Simulation summary

| formula | case | theory | remark | dissociation energy at 0 K [eV] |
|---|---|---|---|---|
| the gas-phase dissociation ZrF4(PMe3)⁺ → ZrF3(PMe3)⁺ + F | - | ωB97M-V//ωB97X-D3(BJ) | not checked against measurements | 3.74 |
| the gas-phase dissociation Mo(NH3)⁺ → Mo + NH3⁺ | - | ωB97M-V//ωB97X-D3(BJ) | not checked against measurements | 5.06 |
| gas-phase dissociation GaMe(OEt)⁻ → Ga(OEt) + CH3⁻ | - | ωB97M-V//ωB97X-D3(BJ) | not checked against measurements | 2.29 |
| gas-phase dissociation C3F8⁻ (much stretched) → n-C3F7⁻ + F | parent molecule: octafluoropropane | ωB97M-V//ωB97X-D3(BJ) | not checked against measurements; the ion is at best metastable | 3.16 |
| the gas-phase dissociation YCl3(NH3)⁻ → YCl3⁻ + NH3 | - | ωB97M-V//ωB97X-D3(BJ) | not checked against measurements | 0.52 |
| gas-phase dissociation As(NMe2)⁻ → As + NMe2⁻ | - | ωB97M-V//ωB97X-D3(BJ) | not checked against measurements | 2.58 |
| gas-phase dissociation CF3CHFCHF2⁻ (much stretched) → CHF2CHCF3⁻ + F | parent molecule: 1,1,1,2,3,3-hexafluoropropane | ωB97M-V//ωB97X-D3(BJ) | not checked against measurements | 2.32 |
| the gas-phase dissociation CoCp(CO)(PH3)⁺ → Co(CO)(PH3)⁺ + Cp | - | ωB97M-V//ωB97X-D3(BJ) | not checked against measurements; the double hybrid and the other functionals disagree | 2.99 |
| anion dissociation (CF2CFCF2⁻ → CF2CFCF⁻ + F, gas phase) | parent molecule: pentafluoroallyl radical | ωB97M-V//ωB97X-D3(BJ) | not checked against measurements | 4.27 |
| gas-phase unimolecular decomposition of the MoCl4Br cation to MoCl4 + Br⁺ | - | ωB97M-V//ωB97X-D3(BJ) | not checked against measurements; far from the other functionals | 3.34 |
| gas-phase dissociation MgMe⁺ → Mg⁺ + CH3 | - | ωB97M-V//ωB97X-D3(BJ) | not checked against measurements | 2.09 |
| gas-phase reaction HfCl3(O2CH)⁻ → HfCl3⁻ + O2CH | - | ωB97M-V//ωB97X-D3(BJ) | not checked against measurements | 5.38 |
| gas-phase dissociation AlMePh⁺ → AlMe + Ph⁺ | - | ωB97M-V//ωB97X-D3(BJ) | not checked against measurements | 4.36 |
| anion dissociation (CFClI2⁻ → CFClI⁻ + I, gas phase) | - | ωB97M-V//ωB97X-D3(BJ) | not checked against measurements | 1.18 |
| the gas-phase dissociation Bi(OH)2⁺ → Bi(OH) + OH⁺ | - | ωB97M-V//ωB97X-D3(BJ) | not checked against measurements | 8.17 |
| unimolecular decomposition of the free MoF2Cl4 cation to Cl + MoF2Cl3⁺ | - | ωB97M-V//ωB97X-D3(BJ) | not checked against measurements | 0.46 |
| gas-phase dissociation AlH(NMe2)2⁺ → AlH(NMe2)⁺ + NMe2 | - | ωB97M-V//ωB97X-D3(BJ) | not checked against measurements | 2.79 |
| the gas-phase dissociation TiCl(OMe)2⁻ → TiCl(OMe) + OCH3⁻ | - | ωB97M-V//ωB97X-D3(BJ) | not checked against measurements; a ground state's spin is unsure | 3.66 |
| gas-phase unimolecular decomposition of the IF4 cation to IF3 + F⁺ | - | ωB97M-V//ωB97X-D3(BJ) | not checked against measurements | 9.57 |
| gas-phase reaction PtOCl⁻ → PtCl + O⁻ | - | ωB97M-V//ωB97X-D3(BJ) | not checked against measurements; unsure, as CCSD(T) disagrees | 5.70 |
| the gas-phase dissociation Ru(allyl)Cl(CO)⁻ → Ru(allyl)(CO) + Cl⁻ | - | ωB97M-V//ωB97X-D3(BJ) | not checked against measurements | 2.02 |
| gas-phase dissociation Mo(EtCp)(CO)2(NO)⁺ → Mo(EtCp)(CO)2 + NO⁺ | - | ωB97M-V//ωB97X-D3(BJ) | not checked against measurements; far from the other functionals; the double hybrid and the other functionals disagree | 5.17 |
| gas-phase reaction IBr⁻ → I⁻ + Br | - | ωB97M-V//ωB97X-D3(BJ) | not checked against measurements | 1.26 |
| the gas-phase dissociation RuCpMe(CO)⁺ → RuCp(CO) + CH3⁺ | - | ωB97M-V//ωB97X-D3(BJ) | not checked against measurements | 5.04 |